Computed values

| Crystal | Symmetry | System | Theory | Remark | Result |
|---|---|---|---|---|---|
| orthorhombic RhHfBaP2 | F222, #22 | - | HSE06 | - | electronic density of states near the Fermi level (within about 0.4 eV) 0.306 states/eV per atom; Γ-point frequency of the computational cell's topmost phonon branch 353.3 cm-1 |
| Mg3AlB8 | P6/mmm | - | HSE06 | - | electronic density of states near the Fermi level (within about 0.4 eV) 0.153 states/eV per atom |
| monoclinic AgYTe2 | C2/m, #12 | - | r²SCAN | - | formation enthalpy -1.09 eV per atom |
| hexagonal GaBr2I | P63/mmc, #194 | (11-20)-plane biaxial strain: -1% | r²SCAN | - | E(ε) − E(0) 0.330 meV/atom; mean in-plane stress σ_∥ (positive = tensile) -0.123 GPa |
| SrAg4P2 | R-3m | - | LDA | - | mean atomic volume 18.6 Å³ per atom |
| tetragonal Fe5W3 | P4/mmm, #123 | pressurized to 3 GPa | LDA | - | mean atomic volume 12.1 Å³ per atom |
| Cu3AuF8 | C2/m | - | r²SCAN+rVV10 | not the ground state | mean atomic volume 12.2 Å³ per atom |
| tetragonal Ga7PAs6 | I-4m2, #119 | - | HISS | - | mean atomic volume 22.1 Å³ per atom |
| orthorhombic Be2PN3 | Cmc21, #36 | under uniaxial strain of +1.5% in the [001] direction | r²SCAN+D3(BJ)-ATM | - | static ε_r 8.7 |
| trigonal NaKAsH | P3m1, #156 | - | HISS | - | K_0 17 GPa |
| rhombohedral Zn2CdBeSe4 | R3m, #160 | - | r²SCAN+D3(BJ)-ATM+SOC | - | formation enthalpy -0.77 eV per atom |
| triclinic Mg4SiGe3N8 | P1, #1 | - | HSEsol | doubtful: it includes the strain energy of another functional's geometry | formation energy referenced to the Pna21 phases of MgSiN2 and MgGeN2 3.305 meV/atom |
| rhombohedral SiSb2Se4 | R-3m, #166 | - | r²SCAN+rVV10 | - | lowest ω_opt(Γ) (< 0 if imaginary) -54.88 cm-1 |
| 2H-barium nickelate | P63/mmc, #194 | (10-10)-plane biaxial strain: -1.5% | r²SCAN | - | calculated direct gap E_g,dir 1.668 eV |
| hexagonal ScYCTe | P63mc, #186 | - | PET-MAD-S 1.6 (machine-learned potential) | - | elastic stiffness c44 75.80 GPa; Poisson's ratio (Hill) 0.193; polycrystalline longitudinal sound velocity 5.668 km/s; polycrystalline shear wave velocity 3.497 km/s; θ_D from elastic constants 421.5 K |
| orthorhombic Hf2O | Pnnm, #58 | - | HSE12s | - | mean atomic volume 15.3 Å³ per atom |